Computed values

Formula	Method	Result
CaF<sub>2</sub> (110) (Fm-3m)/CuGaSe<sub>2</sub> (110) (I-42d) stack	r2SCAN+rVV10	work per unit area to separate the interface into two free surfaces 0.678 J m-2; shortest nearest-neighbor distance across the interface 1.90 Å; interfacial dipole energy -2.01 eV
Ir (110) (Fm-3m)/NbSi<sub>2</sub> (10-10) (P6<sub>2</sub>22) stack, lattice match 2	r2SCAN+rVV10	work per unit area to separate the interface into two free surfaces 6.87 J m-2; shortest nearest-neighbor distance across the interface 2.41 Å; contact potential difference (CPD) 0.222 eV
HfN (100) (Fm-3m)/Ni<sub>3</sub>Si (100) (Pm-3m) stack	r2SCAN+rVV10	work per unit area to separate the interface into two free surfaces 3.99 J m-2; shortest nearest-neighbor distance across the interface 2.12 Å; contact potential difference (CPD) -2.72 eV
CoB (210) (Pnma)/Cu (100) (Fm-3m) stack	r2SCAN+rVV10	work per unit area to separate the interface into two free surfaces 3.44 J m-2; shortest nearest-neighbor distance across the interface 2.01 Å; contact potential difference (CPD) 0.822 eV